- orthorhombic ZnLaTlTe3 in Cmcm, #63: r²SCAN+rVV10 volume 33.7 Å³/atom
- tetragonal InRu5Ta4 in P4/mmm, #123: r2SCAN meta-GGA electronic density of states N(E_F) with SO coupling 0.78 per eV per atom